When Hf5ScFeSb2 [Amm2] is calculated with MACE-MPA-0 (machine-learned potential), the transverse speed of sound in a polycrystal is 2.032 km/s and the elastic Debye temperature is 246.4 K. We ran SevenNet-l3i5 (machine-learned potential) on CsF6KSi [F-43m] and found that its transverse speed of sound in a polycrystal is 1.249 km/s and its elastic Debye temperature is 158.2 K. We ran PET-MAD-S 1.6 (machine-learned potential) on ordered ZnIn0.5Ga1.5Te4 [C2] and found that its transverse speed of sound in a polycrystal is 1.934 km/s and its elastic Debye temperature is 202.0 K. When ordered Hf0.125Zr0.125Ti0.75N [P2/m] is calculated with GFN1-xTB (tight binding), the transverse speed of sound in a polycrystal is 3.973 km/s and the elastic Debye temperature is 624.2 K. We ran SevenNet-0 (machine-learned potential) on Fe4TeSeO12 [Cmmm] and found that its transverse speed of sound in a polycrystal is 3.978 km/s and its elastic Debye temperature is 597.3 K. We ran PET-MAD-S 1.6 (machine-learned potential) on Al3BiGaSb3 [Pmm2] and found that its transverse speed of sound in a polycrystal is 2.297 km/s and its elastic Debye temperature is 244.8 K. We ran GFN1-xTB (tight binding) on Si3GeC4 [P-43m] and found that its transverse speed of sound in a polycrystal is 5.936 km/s and its elastic Debye temperature is 866.7 K. We ran MACE-MPA-0 (machine-learned potential) on CoHfNi3Si4Zr [P2] and found that its transverse speed of sound in a polycrystal is 3.351 km/s and its elastic Debye temperature is 465.2 K. When MoW2O9 [Cmmm] is calculated with r2SCAN+rVV10, the transverse speed of sound in a polycrystal is 4.587 km/s and the elastic Debye temperature is 616.2 K. When Mn3S4Zn [Pm-3m] is calculated with PET-OMat-S (machine-learned potential), the transverse speed of sound in a polycrystal is 3.065 km/s and the elastic Debye temperature is 390.9 K. When ordered MgSi0.5Ge0.5O3 [R3] is calculated with DFT-LDA, the transverse speed of sound in a polycrystal is 5.158 km/s and the elastic Debye temperature is 818.5 K. We ran PET-MAD-S 1.6+D3(BJ) (machine-learned potential) on ordered Cd0.5Mg0.25Zn0.25Te [I-4] and found that its transverse speed of sound in a polycrystal is 1.707 km/s and its elastic Debye temperature is 178.9 K.